First-principles data

formula  system  method  remark  result
m-hafnium oxide  Hf(i) center, total magnetic moment 1 μB for q = +1 and 0 μB for q = 0, metastable configuration at q = +1  HISS  -  total mass-weighted distortion ΔQ (+1/0) 3.28 amu^½ Å; maximum displacement of any atom between the q = +1 and q = 0 geometries 0.15 Å
amorphous SiO2 surface bearing 4.1 OH groups per nm²  reaction [C2H3O2]* + HfCp2Cl2 → Cl* + [C2H3O2]Hf(C5H5)2Cl (HfCp2Cl2 = dichlorobis(cyclopentadienyl)hafnium) at a full inhibitor layer of acetic acid (bound by AcOH + OH* → C2H3O2* + H2O; 3.4 per nm²), less one molecule per cell,, in-plane cell area 1.45 nm², pressure of the gas 10 Pa  transition-state theory on r²SCAN+rVV10  not checked against measurements; one patch of a glass that a learned potential made; the slab has a lower form; with estimated vibrations  log10(ν / s⁻¹) of the reaction out of the adsorbed state at 250 °C 11.4; log10 of the rate constant from the adsorbed state in s⁻¹ at 250 °C -11.1